Q: What does r²SCAN with HSE06 band edges give for Ti vacancy in Lu2Ti4O11 (C2/c) (site 8f at 0.03 0.48 0.4, in the growth that favours it most)?
A: The formation energy with Fermi level at valence band top (charge +2) is 3.52 eV, the formation energy with Fermi level at valence band top (charge +1) is 4.72 eV, the formation energy with Fermi level at valence band top (charge 0) is 5.94 eV, the formation energy with Fermi level at valence band top (charge -1) is 7.57 eV, the formation energy with Fermi level at valence band top (charge -2) is 9.57 eV and the formation energy with Fermi level at valence band top (charge -3) is 11.94 eV.

Task: estimate the r²SCAN with HSE06 band edges result for substitutional silicon on the aluminum site (Si_Al) in MgAl2O4 (Cmcm, No. 63) (in the growth that favours it most).
Answer: formation energy with Fermi level at valence band top (charge +1) -2.54 eV and formation energy with Fermi level at valence band top (charge -1) 9.73 eV

Q: What does DFT-HSE06 give for substitutional carbon on the oxygen site (C_O) in Li2Mg2P3O9N (P213, No. 198) (site 12b at -0.01 0.63 0.1)?
A: The transition level above valence band (-1/-2) is 5.24 eV and the transition level below conduction band (-1/-2) is 2.22 eV.

Q: What does DFT-r2SCAN give for Ag2CuGeS4 (110) (I-4, No. 82) (top layer a half layer of S, then AgCu and, on the other side, top layer a half layer of S, then S and AgGe)?
A: The mean surface energy is 0.54 J/m² and the mean tensile surface stress averaged over directions is 0.4 N/m.

Task: estimate the r²SCAN with HSE06 band edges result for a potassium antisite on the cadmium site (K_Cd) in K2Cd(SeO3)2 (R-3m, No. 166) (in the growth that favours it most) (remark: further charges may be stable).
Answer: formation energy with Fermi level in mid gap 0.19 eV

Task: estimate the DFT-r2SCAN result for Ag3O4 (010) (P21/c, No. 14) (top layer O, then Ag and O).
Answer: work function 6.52 eV

Q: What does r²SCAN with HSE06 band edges give for O on N's site in K2Sn(NH2)6 (R-3) (remark: further charges may be stable)?
A: The unpaired electrons (charge +1) is 0.00 and the unpaired electrons (charge 0) is 1.

Task: estimate the r²SCAN+rVV10 result for the (001) surface of Ba5Se4S (Immm) (ending in half a plane of BaS over BaSe).
Answer: tensile surface stress averaged over directions 0.3 N/m

Task: estimate the DFT-r2SCAN result for the (101) surface of Be2SnGeP4 (I-4) (ending in half a plane of P over Be).
Answer: mean surface energy 1.17 J/m², empty surface states below conduction bottom 0.25 eV and mean tensile surface stress averaged over directions 2.1 N/m

Task: estimate the DFT-r2SCAN result for a self-trapped electron polaron in TiGeO4 (Cmmm, No. 65).
Answer: trapping energy 0.02 eV, level below conduction band 0.61 eV and distortion energy 0.59 eV

Q: What does DFT-r2SCAN give for the (100) surface of CoAs2 (Pnnm) (ending in As over Co)?
A: The outer atoms move out from slab middle (As) is 0.01 Å.

Q: What does r²SCAN with HSE06 band edges give for an interstitial hydrogen atom (H_i) in La2YRhO6 (P21/c, No. 14) (in the growth that favours it most) (remark: further charges may be stable)?
A: The formation energy with Fermi level in mid gap is 1.83 eV.

Task: estimate the r²SCAN+U result for YTi2O5 (Pmmn, No. 59).
Answer: net moment 0.12 μB per atom

Q: What does DFT-r2SCAN give for Gd2Cu2Cd (100) (P4/mbm, No. 127) (top layer a half layer of Cd, then Cu)?
A: The moment within spheres of topmost atoms (Gd) is 7.23 μB.

Task: estimate the DFT-r2SCAN result for CuAl (110) (P21/m, No. 11) (top layer Al, then Al and 2 Cu).
Answer: outer atoms move out from slab middle (Al) -0.30 Å

Q: What does r²SCAN with HSE06 band edges give for substitutional europium on the barium site (Eu_Ba) in BaAl(BO3)F2 (P-62c, No. 190)?
A: The transition level above valence band (+1/0) is 2.82 eV and the transition level below conduction band (+1/0) is 5.48 eV.

Task: estimate the r²SCAN+rVV10 result for a self-trapped hole in Cu2HgSiTe3S (Cm) (remark: no self-trapped carrier was found).
Answer: trapping energy 0.00 eV

Task: estimate the r²SCAN+U result for the (010) surface of Bi3FeO6 (Cmc21) (ending in 2 O over O).
Answer: moment within spheres of topmost atoms (Fe) 3.70 μB

Task: estimate the r²SCAN with HSE06 band edges result for an indium monovacancy (V_In) in brownmillerite Sr2In2O5 (Ima2, No. 46) (site 4b at 0.25 0.56 0.03).
Answer: transition level above valence band (+1/0) 0.08 eV, transition level below conduction band (+1/0) 2.23 eV, transition level above valence band (-2/-3) 1.45 eV and transition level below conduction band (-2/-3) 0.86 eV

Task: estimate the r²SCAN with HSE06 band edges result for an oxygen monovacancy (V_O) in Pb4O(BO3)(PO4) (P21/c, No. 14) (site 4e at 0.21 0.72 0.16, in the growth that favours it most) (remark: further charges may be stable).
Answer: formation energy with Fermi level at valence band top (charge +2) -3.27 eV, formation energy with Fermi level at valence band top (charge +1) -0.97 eV and formation energy with Fermi level at valence band top (charge 0) 1.18 eV

Task: estimate the DD-RSH-CAM result for substitutional erbium on the tantalum site (Er_Ta) in B-Ta2O5 (C2/c, No. 15) (remark: further charges may be stable; 4f levels left out).
Answer: transition level above valence band (0/-1) 1.55 eV, transition level below conduction band (0/-1) 4.15 eV, transition level above valence band (-1/-2) 2.10 eV and transition level below conduction band (-1/-2) 3.61 eV

Q: What does r²SCAN+rVV10 with HSE06 band edges give for O on Se's site in Te2Se (P63mc)?
A: The transition level above valence band (0/-1) is 0.79 eV and the transition level below conduction band (0/-1) is 0.01 eV.

Task: estimate the r²SCAN+rVV10 with HSE06 band edges result for a selenium monovacancy (V_Se) in TeSe5 (C2, No. 5) (site 4c at 0.11 0.61 0.34, in the growth that favours it most) (remark: further charges may be stable).
Answer: formation energy with Fermi level at valence band top (charge +2) 0.62 eV, formation energy with Fermi level at valence band top (charge +1) 0.79 eV, formation energy with Fermi level at valence band top (charge 0) 1.28 eV, formation energy with Fermi level at valence band top (charge -1) 1.75 eV and formation energy with Fermi level at valence band top (charge -2) 2.51 eV

Task: estimate the DFT-HSE06 result for a nitrogen monovacancy (V_N) in C11H10Cu2I2N2S (P-1, No. 2) (site 2i at 0.13 0.42 0.38).
Answer: transition level above valence band (0/-1) 1.56 eV and transition level below conduction band (0/-1) 1.22 eV

Q: What does r²SCAN+rVV10 give for ScPSe2S2 (P-1, No. 2)?
A: The exfoliation energy is 14.9 meV/Å², the exfoliation energy is 52 meV/atom, the layer ionisation energy is 6.41 eV and the layer electron affinity is 4.50 eV.

Task: estimate the DFT-r2SCAN result for a self-trapped electron polaron in BaInGaF6 (P3m1, No. 156).
Answer: trapping energy 1.30 eV, level below conduction band 3.74 eV, distortion energy 2.44 eV and hopping barrier 0.89 eV

Q: What does r²SCAN+U give for a neutral O vacancy in La4Ni3O8 (I4/mmm) (site 4d at 0 0.5 0.25, O-rich)?
A: The change of net moment is 0.0 μB.

Q: What does r²SCAN with HSE06 band edges give for substitutional carbon on the nitrogen site (C_N) in Hf3N4 (C2/m, No. 12) (site 4i at 0.38 0 0.11, in the growth that favours it most)?
A: The formation energy with Fermi level in mid gap is 2.14 eV.

Task: estimate the DFT-r2SCAN result for a neutral Mn vacancy in Mn2Ge (P63/mmc) (site 2c at 1/3 2/3 0.25, Mn-rich).
Answer: defect formation energy 0.36 eV

Q: What does r²SCAN+rVV10 give for a randomly mixed alloy of ZnSnAs1.25P0.75 (I-42d, No. 122)?
A: The mean nearest neighbour distances (Zn–As) is 2.45 Å, the mean nearest neighbour distances (Zn–P) is 2.37 Å, the mean nearest neighbour distances (Sn–As) is 2.60 Å and the mean nearest neighbour distances (Sn–P) is 2.53 Å.

Task: estimate the DD-RSH-CAM result for a bromine monovacancy (V_Br) in K3B6O10Br (R3m, No. 160).
Answer: transition level above valence band (+1/0) 6.02 eV, transition level below conduction band (+1/0) 2.82 eV, transition level above valence band (0/-1) 7.70 eV and transition level below conduction band (0/-1) 1.14 eV

Q: What does r²SCAN+rVV10 with HSE06 band edges give for substitutional indium on the cadmium site (In_Cd) in Cs2CdSn3Se8 (P212121, No. 19) (in the growth that favours it most) (remark: further charges may be stable)?
A: The formation energy with Fermi level at valence band top (charge +1) is -1.30 eV and the formation energy with Fermi level at valence band top (charge -1) is 2.88 eV.